1. AlB<sub>4</sub>N<sub>5</sub> (I-4): PBEsol mean electron effective mass 0.41 electron masses
2. HfPd<sub>2</sub>In (P4/mmm), +0.75% [100] uniaxial strain: PET-OMat-S (machine-learned potential) volume 18.5 Å³ per atom
3. ZrTiSSe<sub>3</sub> (Pm), +1% [001] uniaxial strain: OFR2 density of states within about 0.2 eV of the Fermi level 0.076 states/eV per atom
4. LaLiCu<sub>2</sub>Ni<sub>2</sub> (P-3m1), (10-10) plane strained biaxially by +2%: LDA (VWN) density of states within about 0.2 eV of the Fermi level 0.557 states/eV per atom
5. FrKGaAgCl<sub>6</sub> (F-43m): WC calculated band gap 0.95 eV
6. Cd3Mg5Te8 (R3m): PET-MAD-S 1.6 (machine-learned potential) volume 34.3 Å³ per atom
7. C<sub>2</sub>H<sub>6</sub>N<sub>10</sub>O<sub>2</sub> (P-1), under 1.5 GPa pressure: rVV10 (remark: doubtful: two programs disagree under rVV10) mean electron effective mass 3.25 electron masses
8. Hf<sub>2</sub>Fe<sub>2</sub>Ir<sub>2</sub>InGa (P-4m2): PBEsol formation energy -0.52 eV per atom
9. B5Al3N4As4 (R3m): PET-OMAD-S (machine-learned potential) lowest optical phonon at the zone centre (negative if imaginary) -95.27 cm⁻¹
10. AgCuCl<sub>6</sub> (R-3), under 1.5 GPa pressure: LDA density of states within about 0.2 eV of the Fermi level 1.017 states/eV per atom
11. Si<sub>2</sub>Ge<sub>3</sub> (R3m), under 1.5 GPa pressure: PBEsol calculated smallest direct gap 0.732 eV
12. Ru2Co2Ag (I4mm), on the lattice of Ru2Co2Cu: HSE06 (remark: doubtful: it relaxed to a cell whose proportions differ from the given one's by over 8%) calculated band gap 0.00 eV
13. CsUTiTe<sub>5</sub> (Pmma), (001) plane strained biaxially by +1.6%: r²SCAN volume 35.9 Å³ per atom
14. V<sub>3</sub>NiS<sub>6</sub> (R-3): PBEsol formation energy -0.92 eV per atom
15. ScTaPd<sub>6</sub> (Amm2): PET-OMat-S (machine-learned potential) bulk modulus 162 GPa
16. C4H4O2 (P-1), at 2 GPa: MN15-L (remark: doubtful) hole mass (harmonic mean over directions) 2.682 m_e
17. Nb<sub>2</sub>Ru<sub>7</sub>Co (P3m1): r²SCAN volume 14.1 Å³ per atom
18. Cu3AuTe2 (I4_132): r2SCAN+D3(BJ) density of states within about 0.4 eV of the Fermi level 0.226 states/eV per atom
19. Ba4CdO5 (I4/m): rSCAN mean electron effective mass 0.42 electron masses
20. FeCoPtNi (P2/m), (100) plane strained biaxially by +1%: EAM (force field) energy relative to the unstrained cell 2.409 meV/atom, mean in-plane stress, positive in tension 3.236 GPa
21. Sr2Pb2Mg2P2BiSb (Cm): BLYP (remark: doubtful: it includes the strain energy of another functional's geometry) formation energy -0.61 eV per atom
22. SrCaTi<sub>4</sub>O<sub>10</sub> (P1), (100) plane strained biaxially by -3%: r²SCAN volume 12.5 Å³ per atom
23. SrMoAsO<sub>2</sub> (P4/mmm): SOGGA volume 16.1 Å³ per atom
24. Pt<sub>3</sub>Pd<sub>4</sub>Sn (C2/m): HSE12s calculated band gap 0.00 eV
25. Cu<sub>3</sub>SbTe<sub>4</sub> (I-42m): r²SCAN lattice constant a 6.078 Å, lattice constant c 12.09 Å, density 6.120 g/cm³, mean distance to the nearest neighbour 2.596 Å
26. Cs4BiPO5 (Cm): MACE-MPA-0+D3(BJ) (machine-learned potential) (remark: without LO-TO splitting) highest zone-center phonon frequency 838 cm⁻¹
27. Zr<sub>3</sub>Se (Cmcm), in the unit cell of Ti<sub>3</sub>Se: HSE06 density of states within about 0.2 eV of the Fermi level 0.392 states/eV per atom
28. TiNiGe (P-62m), under 20 GPa pressure: TPSS density of states within about 0.2 eV of the Fermi level 0.605 states/eV per atom
29. Mg2Ti2Ir2InAl (P-4m2), -0.5% biaxial strain in the (001) plane: GW (G₀W₀@PBEsol) calculated band gap 1.03 eV
30. Au<sub>2</sub>CdSiS<sub>3</sub>Se (Cm): r2SCANh median energy of the optical transitions 5.772 eV
31. C<sub>6</sub>H<sub>9</sub>N<sub>3</sub>S<sub>2</sub> (P2<sub>1</sub>), (001) plane strained biaxially by +2.4%: r2SCAN+D3(BJ) longest distance from S to its first shell of neighbours 1.678 Å, strain normal to the (001) plane -0.331 %
32. NiAs-type BeTe (P6<sub>3</sub>/mmc), under 10 GPa pressure: SCAN density of states within about 0.2 eV of the Fermi level 0.148 states/eV per atom